Formula; Space group; System; Functional; Remark; Result
the (33-61) twin boundary in WC-type TaN; -; -; r2SCAN; not checked against measurements; "work of separation W_sep to relaxed, clean crystal surfaces 3.95 J m-2; perfect-crystal cleavage energy for the planes of the boundary 6.83 J m-2"
β-silicon nitride; -; sulfur substitutional on nitrogen, charge -2, spin 1/2, on the N site with 3 Si at a mean 1.74 Å, about C1 symmetry, nucleus: S with 2 Si at 2.21 to 2.22 Å, part of the defect, 2.21 Å from the atom with the most spin; PBEsol on HSE06 geometries; "this charge is never the stable one; the isotropic part lacks core polarization"; "³³S hfcc a_iso 3.10 MHz; dipolar part T of the ³³S hyperfine tensor (A∥ = A_iso + 2T) 13.6 MHz"
two-step thermal ALD of Rh on Rh(111), with a [RhCl(CO)2]2 dose followed by a CH3OH dose; -; doses: 10 Pa for 2 s then 100 Pa for 10 s, with 5 s purges; a mean-field microkinetic model on r²SCAN+rVV10//rev-vdW-DF2 (worse than guessing on published processes); "this model missed its lab check; the model has no sink for the precursor's carbon, so any that stays limits growth; the slab's lower magnetic state isn't used; unlimited, CVD-like growth from an endless supply of gas"; net Rh atom uptake per ALD cycle at 400 °C 17 atoms/nm²
Si(100)-(2×1), with one H on each dimer atom; -; ordered monolayer of the alkene C10H20 (Si-H* + R-CH=CH2 → Si-CH2CH2R*, R = octyl), 3.38 molecules per nm², 2 per cell; rev-vdW-DF2; not checked against measurements; "reaction energy per molecule relative to the uncoated surface and gas-phase molecules (negative = favorable) -2.04 eV; grafting energy per unit area from the vapour onto the ungrafted surface (negative = favourable) -6.9 eV/nm²"
gas-phase negative ion formation via e⁻ + SiHF → SiH⁻ + F; -; -; B2GP-PLYP-D3(BJ)//ωB97X-D3(BJ); not checked against measurements; 0 K thermochemical limit for the reaction 4.96 eV
In/Ta co-substituted Pca2₁ Hf0.5Zr0.5O2 (In on 6.25% of cation sites, Ta on 6.25% of cation sites); -; zero stress, one Hf14Zr14In2Ta2O64 SQS supercell, coherent switching, oxygen moving across the cation planes, Pbcm pathway; r²SCAN+rVV10; not checked against measurements; "ferroelectric switching barrier 144.2 meV per formula unit; energy difference between the reversed and initial states at fixed dopant positions 0.7 meV per formula unit; half of the polarisation reversal 2P_s along the c-axis 67.7 μC/cm²"
pair of neutral Na and Mn atoms in vacuum; -; state: lowest found, energy reference: free atoms; scalar-relativistic LDA; not checked against measurements; "interaction energy ΔE_int at 0.45 Å 771.1 eV; interaction energy ΔE_int at 0.5 Å 556.9 eV; interaction energy ΔE_int at 0.6 Å 313.7 eV; interaction energy ΔE_int at 0.7 Å 193.2 eV; interaction energy ΔE_int at 0.8 Å 125.3 eV; interaction energy ΔE_int at 0.9 Å 81.42 eV"
amorphous oxide with a metal composition of In:Ga:Zn = 3:1:1; -; "O atom (bonded to 2 In, 1 Ga and 1 Zn; 3.09 Å from the defect) at an O vacancy (charge +2; the missing O was bonded to 2 In and 2 Zn; nearest metals Zn at 2.2 Å, Zn at 2.7 Å, In at 2.9 Å, Ga at 3.1 Å and Ga at 3.1 Å)"; r2SCAN; "such values missed their lab check; a learned potential made the glass"; "C_Q (e²qQ/h) of ¹⁷O 1.65 MHz; asymmetry parameter η of the electric field gradient tensor 0.21"
gaseous SnH(NMe2)2; -; name: bis(dimethylamido)hydridotin; ωB97M-V without VV10//ωB97X-D3(BJ); -; total dipole moment 0.80 D
Ir(111), with a quarter layer of O in fcc hollows (2×2); -; "etch step *Ir + *OH + HBr(g) → *Ir-Br + H2O(g) (HBr turning OH into H2O; once the site has reacted with 1 HBr), 1.02 nm² supercell"; r²SCAN+rVV10; the reference surface relaxed to a lower form; "ZPE correction to E_ads before reaction 0.07 eV; ZPE correction to the reaction energy (separated reactants → separated products) 0.09 eV"
gas-phase reaction Mo((CH3)3CN)2Cl2 → Mo((CH3)3CN)(NH)Cl2 + CH3C(CH2)CH3; -; -; ωB97M-V//PBE0-D3(BJ); not checked against measurements; heat of reaction, ΔH, at 298 K 100.6 kJ/mol
gaseous (diisopropylamino)silane (SiH3(NiPr2)); -; N atom (bonded to 2 C and Si), isolated molecule; PBEsol ΔSCF on r²SCAN+rVV10 geometries; -; "N 1s ionization potential (IP, relative to vacuum, aligned to one experimental line) 403.81 eV; EB(N 1s) − EB(N 1s of N bonded to 3 H in gas-phase NH3) -1.71 eV"
silver (Ag); Fm-3m, cubic; exchange of a solute Nb atom with a neighboring Ag vacancy, hop length 2.9 Å, hop vector (0, 0.5, 0.5) in units of the lattice vectors a, b, c; PBEsol + a wind-force scattering model; "the same calculation in r2SCAN missed its lab check; not relaxed in its magnetic state"; electron-wind parameter K = ρZ_wind for I ∥ jump vector, counted negative when the wind drives the atom along the electron flow -954 μΩ-cm
decomposition of adsorbed TiF4 to adsorbed TiF3 and adsorbed F on silicon-terminated C54 TiSi2(111) with 17.6 preadsorbed titanium atoms per square nanometer; -; supercell area of 1.36 nm²; harmonic transition-state theory on optB88-vdW//rev-vdW-DF2; "the same calculation in rev-vdW-DF2 missed its lab check on clean surfaces' barriers; the saddle has no imaginary mode on a rigid slab; may be too fast, as any rise to the separated fragments isn't counted"; log10 of the reaction probability per gas-surface collision at 300 °C 0.0
HCO* → CO* + H* on the Mo/N-terminated β-Mo2N(001) surface; -; -; optB88-vdW//rev-vdW-DF2; the same calculation in rev-vdW-DF2 missed its lab check; activation energy (Ea) relative to the adsorbed reactant state 0.41 eV
gas-phase negative ion formation via e⁻ + CHF2OCH3 → CH3OCHF + F⁻; -; parent molecule: difluoromethyl methyl ether; CCSD(T)//ωB97X-D3(BJ); not checked against measurements; 0 K thermochemical limit for the reaction 1.98 eV